First-principles data

At the r2SCAN meta-GGA level, an O atom (bonded to 3 In and 1 Ga; 3.83 Å from the defect) at interstitial H (charge -1; as H on metal; nearest metals In at 1.9 Å, In at 2.0 Å, Ga at 3.0 Å, Ga at 3.2 Å and In at 3.4 Å) in amorphous oxide with a metal composition of In:Ga:Zn = 2:3:1 (remark: such values missed their lab check; a learned potential made the glass; the structure isn't a minimum in HSE06; usually not the lowest form at this charge) shows a quadrupole coupling C_Q of ¹⁷O of 2.67 MHz and a field-gradient asymmetry η of 0.40.

According to r²SCAN+rVV10, the band of the antisymmetric Hf-Cl stretch of Cl bonded to Hf (mixed with the motion of the slab's own bonds; one mode per cell) at the reacting site after the step N-H* + HfCl4 → N-HfCl3* + HCl on Si(100)-(2×1) with coadsorbed NH2 and H (one pair per dimer, all NH2 along one edge of the dimer row) (1.2 nm² cell) (remark: not checked against measurements; the product may have lower forms; less sure, as it couples to atoms that were held) has an infrared intensity (per cell, field normal to the surface) of 1.4 km/mol.

According to LAK on r²SCAN geometries, a Ga atom (bonded to 4 O; 2.84 Å from the defect) at an O vacancy holding one H (charge +1; as H on metal; the missing O was bonded to 1 Ga and 2 Zn; nearest metals Zn at 1.6 Å, Zn at 1.9 Å, Ga at 2.8 Å, Ga at 3.2 Å and Ga at 3.4 Å) in amorphous Ga-Zn oxide (Ga:Zn = 1:1) (remark: such values missed their lab check; a learned potential made the glass; includes a lasting rearrangement of the glass) has a quadrupole coupling C_Q of ⁷¹Ga of -18.4 MHz.

According to PBE0-D3(BJ)//ωB97X-D3(BJ), the gas-phase reaction TaI5 + HBr → TaBrI4 + HI (remark: the same calculation in ωB97M-V missed its lab check on transition metals' reaction enthalpies) has a reaction enthalpy at 298 K of -11.0 kJ/mol.

At the HSE06 (partly with r²SCAN force constants) + T-matrix and Boltzmann transport level, a titanium-for-aluminum substitution in aluminum nitride (neutral, 1 unpaired electron, 1e20 defects/cm³) (remark: the same calculation in r2SCAN missed its lab check; leaves out scattering by the defect's spin or reorientation) shows a mean phonon-defect scattering rate from the force-constant change alone (2 THz) of 0.74 ns⁻¹, a mean phonon-defect scattering rate from the force-constant change alone (3 THz) of 4.9 ns⁻¹, a mean phonon-defect scattering rate from the force-constant change alone (4 THz) of 29 ns⁻¹, a mean phonon-defect scattering rate from the force-constant change alone (6 THz) of 130 ns⁻¹ and a mean phonon-defect scattering rate from the force-constant change alone (12 THz) of 36 ns⁻¹.

At the HSE06 hybrid DFT level, oxygen vacancy (V_O) in the vicinity of the HfO2/Ge(001) interface (0.4 Å into the amorphous HfO2 from interface 1, the upper (001) face of Ge against HfO2, at a site bonded to 2 Ge + 1 Hf) (remark: one site in one model; one charge is only metastable; a nearby site is lower; a lower state of another sort isn't counted; includes a wider rearrangement of the stack; a lower structure may be missing; a broken-symmetry spin state; this method missed its lab check) shows a transition level above valence band of Ge (+2/0) of -0.15 eV, a transition level below conduction band of Ge (+2/0) of 0.82 eV, a transition level above valence band of amorphous HfO2 (+2/0) of 1.74 eV and a transition level below conduction band of amorphous HfO2 (+2/0) of 3.82 eV.

At the r²SCAN+rVV10 level, a loss peak (mostly the symmetric C-H stretch of CH3 bonded to Si) in the infrared difference spectrum (after less before, reacting groups only, field normal to the surface, 20 cm-1 line width) of the step O-H* + HfCl4 → O-HfCl3* + HCl on SiO2(101) (α-cristobalite) terminated by 2.4 OH and 2.4 trimethylsilyloxy groups per nm² (1.6 nm² cell) (remark: such values missed their lab check in r2SCAN+rVV10; one of several forms of this termination; the product may have lower forms) shows a harmonic wavenumber of 3022 cm-1.

At the HISS level, an O vacancy in amorphous In-Ga oxide (In:Ga = 2:1) (180-atom sample no. 4) (remark: a learned potential made the glass; not checked against measurements; the highest saddle's energy is only estimated) shows a long-range migration barrier from the deepest site (charge +2) of 1.43 eV.